We ran GGA-PBE on a Si dopant on a Bi site in elpasolite BiAgCs2Cl6 (on 1 of 4 sublattice sites) and found that its substitutional energy is 1.4 eV.

We ran r²SCAN on a (110)-oriented surface of fluorite-type LuH2 (slab thickness = 8.8 Å) and found that its vacuum work function is 1.7 eV.

We ran HSE on a (010)-oriented surface of BiCdO2Br in P21/m (slab thickness = 4.2 Å) and found that its valence band maximum below the vacuum level is 7.4 eV.

When HfTiV2O8 in P2 is calculated with GGA-PBE, the average nearest-neighbor distance around V (CN = 6) is 1.942 Å.

We ran GGA-PBEsol on a (110)-oriented surface of CdMg in Pmma (slab thickness = 6.9 Å) and found that its mean density of states in a window of roughly ±0.2 eV centred on E_F is 0.418 states/eV per atom.

When a neutral He interstitial in Si6Ge5C in Cm (36-atom simulation cell, with respect to the elemental phases) is calculated with GGA-PBEsol, the E_f is 1.1 eV.

When a (110) slab of CoFe (thickness ~10 Å, Ru replacing the outermost Co atoms) is calculated with GGA-PBEsol, the mean NN distance is 2.426 Å, the vertical height h between the lowest and highest atoms is 8.252 Å and the distance from a substituted site to the nearest host atom in the film is 2.434 Å.

When a B dopant on a Si site (site 9 of 9) in SnSi3 in P1 (on 1 of 18 sublattice sites) is calculated with SevenNet-0 (machine-learned potential), the substitutional energy is 0.4 eV.

We ran PBE+D3 on a (11-20)-oriented surface of Al3GaN4 in P3m1 (slab thickness = 7.9 Å) and found that its valence band maximum below the vacuum level is 5.7 eV.

When the neutral Mo vacancy in 2H-MoSe2 (in the molybdenum-rich limit, using a cell of 24 atoms) is calculated with rev-vdW-DF2 (remark: doubtful: it includes the strain energy of another functional's geometry), the E_f is 5.0 eV.

When a (100)-oriented surface of MoSiO4 in Cmmm (slab thickness = 12.7 Å) is calculated with LDA, the mean density of states in a window of roughly ±0.2 eV centred on E_F is 0.183 states/eV per atom.

We ran r2SCAN+rVV10 on an ultrathin sheet of Sc2Ge2S5 in P-3m1 (layer count 2) and found that its cleavage energy E_cl is 0.3 J m⁻².

We ran r²SCAN on the neutral Al vacancy in zinc-blende AlP (calculated in a cell of 54 atoms) (remark: doubtful: the moment doesn't fit the electron count, so bands are partly filled on this k-mesh) and found that its M_tot per cell is 1.248 μB and its maximum local spin moment is 0.137 μB.

We ran GGA-PBEsol on the neutral Ga vacancy in Al3GaAs4 in P1 (calculated in a cell of 32 atoms) and found that its mean radial displacement of the defect's first coordination shell (positive outward) is -0.242 Å and its largest displacement magnitude among host-lattice atoms is 0.267 Å.

When a (001) slab of NiO (thickness ~8 Å, Cd replacing the outermost Ni atoms) is calculated with WC, the mean density of states in a window of roughly ±0.2 eV centred on E_F is 0.470 states/eV per atom.

We ran r²SCAN on the (100) surface of MnP-type NiSi in Pnma (12.7 Å film) and found that its vacuum work function is 4.9 eV. Experimentally, NiSi (Pnma) has a work function of 4.7 eV.

When a (10-10)-oriented surface of Co2Pd in P63/mmc (slab thickness = 3.6 Å) is calculated with GGA-PBE, the mean NN distance is 2.423 Å, the film thickness measured between the outermost atomic centers is 2.938 Å and the separation of the closest pair of atoms is 2.366 Å.

When a neutral Zr interstitial in ZrCl3 in P63/mcm (24-atom cell, Zr-rich) is calculated with PBE+D3(BJ), the E_f is 1.6 eV.

We ran GGA-PBEsol on a (100)-oriented surface of In4AgNi in I422 (slab thickness = 13.3 Å) and found that its mean density of states in a window of roughly ±0.2 eV centred on E_F is 0.470 states/eV per atom.

When SnGe2Si11C2 in Cm is calculated with GGA-PBE, the volume is 19 Å3/atom.

When As substituting for S (site 4 of 4) in SrB4S7 in Pmn21 (7.14% As) is calculated with HSE06@PBE, the computed E_gap (HOMO-LUMO) is 1.469 eV, the M_tot per cell is 1 μB and the maximum local spin moment is 0.282 μB.

When the (110) surface of MgIr2Si in Fm-3m (4.2 Å film) is calculated with GGA-PBEsol, the surface energy γ is 1.6 J m⁻².

When NiRuSi2 in P21 is calculated with MACE-MPA-0 (machine-learned potential), the bulk modulus B is 199 GPa.

When Al3Zn2 in P-1 is calculated with GGA-PBEsol, the mean density of states in a window of roughly ±0.4 eV centred on E_F is 0.348 states/eV per atom.

When orthorhombic Cu2GeSe3 in Imm2 is calculated with GGA-PBEsol, the enthalpy of formation is -0.2 eV atom⁻¹. In the lab, Cu2GeSe3 (Imm2) shows a formation enthalpy of -173.9 kJ/mol (298 K, EMF).

When a (010)-oriented surface of Al3InAs4 in Cm (slab thickness = 8.2 Å) is calculated with HSE06@PBE, the electron affinity is 3.9 eV.

When the (100) surface of SnGe in Pmna (4.3 Å film, hydrogen-capped) is calculated with GGA-PBEsol, the valence band maximum below the vacuum level is 4.9 eV.

When La substituting for Ba in orthorhombic BaCl2 in Pnma (12.5% La) is calculated with GGA-PBEsol, the M_tot per cell is 0.999 μB and the maximum local spin moment is 0.220 μB.

We ran GGA-PBEsol on Al6AsP2Sb3 in Cm (remark: doubtful: it includes the strain energy of another functional's geometry) and found that its enthalpy of formation is -0.3 eV atom⁻¹.

When Pd is calculated with GGA-PBEsol, the a-axis lattice constant is 3.875 Å, the volumetric mass density is 12.15 g/cc, the mean NN distance is 2.740 Å and the separation of the closest pair of atoms is 2.740 Å. In experiments on it, a = 3.88 Å and the density is 12.02 g/cm³ (wrought metal).

When CdZn4S3Se2 in Cm is calculated with GGA-PBE, the volumetric mass density is 4.625 g/cc, the mean NN distance is 2.401 Å, the a-axis lattice constant is 13.26 Å, the unit cell dimension b is 3.989 Å, the cell parameter along the c axis is 9.765 Å and the β (conventional cell) is 119.2 °.

We ran GGA-PBE on a neutral Hg vacancy in CsCl-type LiHg in Pm-3m (32-atom cell) and found that its mean density of states in a window of roughly ±0.4 eV centred on E_F is 0.337 states/eV per atom.